DFT results

1. amorphous Si3N4 with surface concentrations [F] = 4.3 nm⁻² and [NH] = 4.3 nm⁻², etch step (*N)2(*NH)SiF + F2(g) → (*N)2SiF2···*NHF (F2 adding across the Si-N back bond (to *NH)), at the Si that starts bonded to F at 1.59, N at 1.69, N at 1.80 and N at 1.84 Å, 1.16 nm² cell: rev-vdW-DF2//r2SCAN+rVV10 (remark: not checked against measurements; one patch of a glass that a learned potential made; one site of one small amorphous model; the surface is metastable, as it has a lower form) product energy relative to the separated reactants at the best site found -2.09 eV